Computed values

(111) face of bare platinum, ordered monolayer of the phosphonic acid C6H6F9O3P (R-PO(OH)2 → RPO3H* + ½ H2, R = 1H,1H,2H,2H-perfluorohexyl), 2.5 molecules/nm², 1 per cell; optB88-vdW on rev-vdW-DF2 geometries (remark: not checked against measurements); reaction energy per molecule (from the uncoated surface and the gas, negative if favourable) -1.54 eV
bare AlN(10-10) surface, ordered monolayer of the thiol C2H6S (R-SH → RS* + H*, R = ethyl, H* on a surface anion), 4.32 molecules/nm², 2 per cell; optB88-vdW on rev-vdW-DF2 geometries (remark: not checked against measurements); reaction energy per molecule (from the uncoated surface and the gas, negative if favourable) -3.16 eV